bixbyite In₂O₃, Mo–O defect pair (Mo_In–Oᵢ), defect charge 0, S = 1/2, In position (6 × O, d_avg = 2.19 Å), ~C1 point symmetry
functional: HSE06
sum of In atomic spin populations: 0.04 electrons
sum of Mo atomic spin populations: 0.83 electrons
sum of O atomic spin populations: 0.13 electrons

zinc-blende InP in F-43m, O on P's site next to S on P's site, charge +1, spin 1/2, about Cs symmetry
functional: DD-PBE0 on HSE06 geometries
remark: this charge is never the stable one
sum of In atomic spin populations: 0.46 electrons
sum of O atomic spin populations: 0.10 electrons
sum of P atomic spin populations: 0.41 electrons
sum of S atomic spin populations: 0.03 electrons